Simulation summary

[r²SCAN (VASP)] InP (F-43m), Fe on In's site at the intrinsic stacking fault on (111), charge 0 (remark: not checked against measurements): E_seg at the site nearest the fault plane, negative for binding = 0.003 eV, segregation energy at the lowest-energy site near the fault (negative = bound) = -0.003 eV, change in the fault energy per 1% of sites (of the In sites, estimated for a dilute random solution) = -0.3 mJ/m²
[DFT-r2SCAN] Ta4N5 (I4/m), Co migration by the interstitial mechanism: Bader charge of Co in the lowest-energy configuration = 0.87 e, local magnetic moment on Co in the most stable configuration = 1.91 μ_B, ΔV_rel (ground state) = 3.6 Å3, shortest Co-N distance in the lowest-energy state = 2.17 Å
[scalar-relativistic Hartree-Fock] argon–thallium neutral-atom pair in isolation, lowest electronic state found, head-on collision, by centre-of-mass energy (remark: not checked against measurements; lacks spin-orbit coupling, which matters here): distance of closest approach r0 at E = 1 eV = 2.563 Å, distance of closest approach r0 at E = 3 eV = 2.195 Å, distance of closest approach r0 at E = 10 eV = 1.812 Å, distance of closest approach r0 at E = 30 eV = 1.484 Å, distance of closest approach r0 at E = 100 eV = 1.146 Å
[DFT-r2SCAN] Sb3SiZr5 (P6_3/mcm): cell length a = 8.643 Å, cell length c = 5.836 Å [measured: a = 8.569, c = 5.793 Å (Mn5Si3 type, Si-filled)]
[r²SCAN+rVV10] bare wurtzite ZnO(10-10), reaction Zn(OCH3)* + CH3OH(g) → Zn(OCH3)2* + H* (on O) at a top Zn atom (originally bonded to 3 O), 1.34 nm² cell (remark: not checked against measurements; a state may be metastable): reaction energy for uptake of the ligand = -1.50 eV
[DFT-HSE06] germanium dangling bond with two Ge neighbors and one O neighbor, near the interface between Ge(001) and HfO2, 0.3 Å into the Ge from interface 2, the lower (001) face of Ge against HfO2 (remark: one site in one model): total spin magnetic moment (q = 0) = 1 μ_B, length of the shortest bond formed by the Ge atom, with O, charge state 0 = 1.903 Å, partial charge of the germanium atom from intrinsic atomic orbitals, charge state 0 = 0.54 e, maximum Hirshfeld spin moment on a single atom (Ge), charge state 0 = 0.45 μ_B
[DFT-HSE06] Sn replacing Ga, plus added H, near the interface of an amorphous Al2O3 layer on amorphous InGa3Zn2O8, 0.7 Å into the amorphous InGa3Zn2O8 from interface 1 (remark: one site in one model): total spin magnetic moment (q = +2) = 0.00 μ_B
[r²SCAN on r²SCAN+rVV10 geometries] amorphous SiO2, one triplet O2 molecule (remark: not checked against measurements; a learned potential made the glass; the search can miss sites where the gas takes an electron or reacts): gas permeation barrier, taken as the maximum insertion energy along the easiest path through the glass with respect to the free gas (median of 5 supercells) = 0.70 eV, median Ea for diffusion (highest transition state on the easiest route through the glass vs. the most stable site, n = 5 cells) = 0.81 eV
[optB88-vdW//rev-vdW-DF2] CHCHCHCCHCHC adsorbed on Rh(211) (remark: the same calculation in rev-vdW-DF2 missed its lab check): energy of formation from CH4(g) and H2(g) = 6.12 eV
[rev-vdW-DF2] surface reaction PF3* → PF2* + F* on the Ni-terminated δ-Ni2Si(100) surface (axes b < a < c) (remark: this method missed its lab check): energy barrier for the surface reaction from the adsorbed initial state = 1.16 eV, ETS relative to the gas-phase reactant = -0.48 eV
[DFT-HSE06] beta-Ga2O3, pair made of a C dopant on an O site and a H interstitial defect, in its lowest form at each charge (remark: its two charges lie on unlike sites or axes; not checked against measurements): defect level E(+1/-1) − Ev, hydrostatic strain with ΔV/V₀ = -1.5% = 2.627 eV, defect level E(+1/-1) − Ev, hydrostatic strain with ΔV/V₀ = +1.5% = 2.629 eV, (+1/-1) charge transition level above the VBM at +2% biaxial strain in the (001) plane = 2.701 eV, Fermi level above EV at which the stable charge state changes between +1 and -1, at -1% strain under uniaxial stress along [100] = 2.587 eV, Fermi level above EV at which the stable charge state changes between +1 and -1, at +1% strain under uniaxial stress along [100] = 2.664 eV
[HSE06 ΔSCF on r²SCAN geometries] indium gallium oxide (amorphous, 1 In per 2 Ga), In atom (with a share of the trapped electrons; neighbours O at 2.08, 2.13 and 2.26 Å; nearest metal Ga at 2.59 Å; 3.59 Å from the defect) at interstitial H (charge -1; as a hydroxyl; nearest metals In at 2.6 Å, In at 2.7 Å, Ga at 2.9 Å, Ga at 3.0 Å and Ga at 3.2 Å) (remark: not checked against measurements; a learned potential made the glass; metals trap two of the electrons, and in HSE06 such forms are almost never as stable as charge +1; includes a lasting rearrangement of the glass; without the cell's charged background, about 0.2 eV higher per unit of positive charge): In 3d XPS binding energy shift vs. the mean over In atoms in the defect-free film = -0.81 eV
[DFT (LDA)] a parallel bilayer of WS2 midway between AbA BcB and AbA CaC stacking, under a vertical pressure of 4 GPa, sites lettered from the bottom, anions in capitals (remark: not checked against measurements): relative enthalpy ΔH with respect to AbA BcB stacking = 44.00 meV per unit cell, perpendicular distance between facing atomic planes of neighbouring layers = 2.744 Å
[r²SCAN+rVV10] 5-layer stack of WSe2 in AbA BcB CbC BcB CaC stacking, sites lettered from the bottom, anions in capitals (remark: not checked against measurements): mean on-site electrostatic potential of layer 2 with respect to that of layer 1 (layers labeled from the bottom) = -39.4 mV, number of electrons transferred per unit area from layer 1 to layer 2 above it = 1.33 ×10¹² cm⁻², mean on-site electrostatic potential of layer 3 with respect to that of layer 2 (layers labeled from the bottom) = -0.5 mV, number of electrons transferred per unit area from layer 2 to layer 3 above it = -0.02 ×10¹² cm⁻², mean on-site electrostatic potential of layer 4 with respect to that of layer 3 (layers labeled from the bottom) = -0.7 mV, number of electrons transferred per unit area from layer 3 to layer 4 above it = -0.01 ×10¹² cm⁻²
[optB88-vdW//rev-vdW-DF2] the reaction CH3CH2CH2C* → CH2CH2CH2C* + H* on Ir(111) (remark: not checked against measurements): surface reaction energy ΔE, each adsorbate in its own cell = 0.00 eV
[ωB97M-V//ωB97X-D3(BJ)] gas-phase dissociative electron attachment e⁻ + Mg(NEt2)(OH) → Mg(NEt2) + OH⁻ (remark: not checked against measurements): 0 K thermochemical threshold energy = 3.09 eV